Computed values

[Ta(H2PO4)2(OH)3(H2O)] in aqueous solution, octahedral, singlet, ligand bound by 2 phosphoryl O, protonated at phosphoryl O ×4; ligand, in any protonation state: phosphate / ωB97M-V/SMD//B3LYP-D4 with no outer waters / lowest Wiberg bond order from Ta to the ligand's phosphoryl O 0.56 / highest Wiberg bond order from Ta to the ligand's phosphoryl O 0.60 / lowest Ta–hydroxide bond order (Wiberg) 0.95 / largest Ta–hydroxide Wiberg bond order 1.02 / Ta–O(water) Wiberg bond order 0.28